Simulation summary

Task: estimate the DFT (PBEsol) result for the (010) surface of TaNb (Cmmm) (4.6 Å film).
Answer: mean distance to the nearest neighbour 2.688 Å, distance between the film's outermost nuclei 2.154 Å and shortest distance between two atoms 2.672 Å

Task: estimate the PBE+D3(BJ) result for a two-dimensional (2D) nanosheet of rhombohedral ordered GaSe₀.₅S₀.₅ (R3m) (3 ML).
Answer: mean distance to the nearest neighbour 2.419 Å, height between the outermost atoms 20.44 Å and mean spacing of the layers 7.849 Å

Task: estimate the DFT (PBE) result for the orthorhombic Hf₄CN(010) surface (Cmmm) (t_film = 7.6 Å).
Answer: mean distance to the nearest neighbour 2.234 Å, distance between the film's outermost nuclei 6.670 Å and shortest distance between two atoms 2.198 Å

Q: What does DFT (PBE) give for the orthorhombic YScInN₃(010) surface (Imm2) (t_film = 9.5 Å)?
A: The mean distance to the nearest neighbour is 2.279 Å, the distance between the film's outermost nuclei is 7.136 Å and the shortest distance between two atoms is 2.198 Å.

Task: estimate the DFT (PBE) result for the monoclinic ordered Hf₀.₅Zr₀.₅O₂(001) surface (P2₁/c) (t_film = 10.8 Å).
Answer: mean distance to the nearest neighbour 2.023 Å, distance between the film's outermost nuclei 9.652 Å and shortest distance between two atoms 1.960 Å

Q: What does DFT (PBEsol) give for the (100) surface of Rh2Sn (Pnma) (8.3 Å film)?
A: The mean distance to the nearest neighbour is 2.594 Å, the distance between the film's outermost nuclei is 7.203 Å and the shortest distance between two atoms is 2.553 Å.

Q: What does DFT (PBEsol) give for the α-PbF₂(010) surface (t_film = 7.7 Å)?
A: The mean distance to the nearest neighbour is 2.325 Å, the distance between the film's outermost nuclei is 6.187 Å and the shortest distance between two atoms is 2.266 Å.

Q: What does DFT (PBEsol) give for the monoclinic Ge₅C₃(010) surface (Cm) (t_film = 8.4 Å)?
A: The mean distance to the nearest neighbour is 1.872 Å, the distance between the film's outermost nuclei is 8.608 Å and the shortest distance between two atoms is 1.323 Å.

Q: What does DFT (PBE) give for the Th2S3-type Ti₂O₃(100) surface (Pnma) (t_film = 15.8 Å)?
A: The mean distance to the nearest neighbour is 2.011 Å, the distance between the film's outermost nuclei is 16.07 Å and the shortest distance between two atoms is 1.847 Å.

Task: estimate the DFT (PBE) result for the (111) surface of NiSi2 (Fm-3m) (12.6 Å film).
Answer: mean distance to the nearest neighbour 2.337 Å, distance between the film's outermost nuclei 10.78 Å and shortest distance between two atoms 2.320 Å

Q: What does DFT (PBEsol) give for the orthorhombic GeSiC(010) surface (Imm2) (t_film = 6.9 Å)?
A: The mean distance to the nearest neighbour is 2.003 Å, the distance between the film's outermost nuclei is 5.392 Å and the shortest distance between two atoms is 1.859 Å.

Q: What does r2SCAN meta-GGA give for the (11-20) surface of Ti2CN (R-3m) (4.5 Å film)?
A: The mean distance to the nearest neighbour is 2.081 Å, the distance between the film's outermost nuclei is 3.142 Å and the shortest distance between two atoms is 2.041 Å.

Task: estimate the DFT (PBEsol) result for the rhombohedral Y₂O₃(0001) surface (R3̄c) (t_film = 10.0 Å).
Answer: mean distance to the nearest neighbour 2.157 Å, distance between the film's outermost nuclei 8.555 Å and shortest distance between two atoms 2.055 Å

Q: What does DFT (PBE) give for the cubic TaSTe(001) surface (F4̄3m) (t_film = 16.0 Å)?
A: The mean distance to the nearest neighbour is 2.567 Å, the distance between the film's outermost nuclei is 14.78 Å and the shortest distance between two atoms is 2.366 Å.

Q: What does DFT (PBEsol) give for the tetragonal ordered AlP₀.₂As₀.₈(100) surface (I4̄m2) (t_film = 8.0 Å)?
A: The mean distance to the nearest neighbour is 2.410 Å, the distance between the film's outermost nuclei is 6.566 Å and the shortest distance between two atoms is 2.338 Å.

Q: What does DFT (PBEsol) give for the rhombohedral GaAlNAs(112̄0) surface (R3m) (t_film = 7.0 Å)?
A: The mean distance to the nearest neighbour is 2.022 Å, the distance between the film's outermost nuclei is 6.659 Å and the shortest distance between two atoms is 1.845 Å.

Task: estimate the DFT (PBE) result for the orthorhombic ordered WGe₀.₅Si₁.₅(010) surface (Amm2) (t_film = 9.2 Å).
Answer: mean distance to the nearest neighbour 2.544 Å, distance between the film's outermost nuclei 7.510 Å and shortest distance between two atoms 2.498 Å

Task: estimate the r2SCAN meta-GGA result for the (11-20) surface of CsCd4P3 (R-3m) (8.7 Å film).
Answer: mean distance to the nearest neighbour 2.692 Å, distance between the film's outermost nuclei 7.620 Å and shortest distance between two atoms 2.478 Å

Q: What does DFT (PBE) give for the (11-20) surface of PdCoOSe (R3m) (4.8 Å film)?
A: The mean distance to the nearest neighbour is 2.012 Å, the distance between the film's outermost nuclei is 3.620 Å and the shortest distance between two atoms is 1.830 Å.

Q: What does rVV10 give for a two-dimensional (2D) nanosheet of monoclinic VCrP₂Se₈ (C2) (2 ML)?
A: The mean distance to the nearest neighbour is 2.310 Å, the height between the outermost atoms is 10.44 Å and the mean spacing of the layers is 6.450 Å.

Q: What does DFT (PBEsol) give for the trigonal InGaPSb(112̄0) surface (P3m1) (t_film = 4.2 Å)?
A: The mean distance to the nearest neighbour is 2.430 Å, the distance between the film's outermost nuclei is 3.215 Å and the shortest distance between two atoms is 2.297 Å.

Task: estimate the DFT (PBE) result for the CsCl-type LuAu(110) surface (t_film = 10.0 Å).
Answer: mean distance to the nearest neighbour 2.966 Å, distance between the film's outermost nuclei 7.489 Å and shortest distance between two atoms 2.932 Å

Q: What does DFT (PBE) give for the FeB-type TiSi(001) surface (Pnma) (t_film = 7.5 Å)?
A: The mean distance to the nearest neighbour is 2.464 Å, the distance between the film's outermost nuclei is 6.640 Å and the shortest distance between two atoms is 2.375 Å.

Q: What does PBE+D3(BJ) give for a two-dimensional (2D) nanosheet of trigonal WSeTe (P3̄m1) (layer number N = 1)?
A: The mean distance to the nearest neighbour is 2.604 Å, the height between the outermost atoms is 3.513 Å and the lattice constant a is 3.390 Å.